First-principles data

Y substituting for Al at the (10-14) twin boundary in corundum Al2O3, charge state q = 0, one solute per 0.67 nm² of boundary by DD-PBE0 (remark: not checked against measurements) → segregation energy at the most stable site, relative to a substitutional site in bulk Al2O3 (negative = favorable segregation) -2.17 eV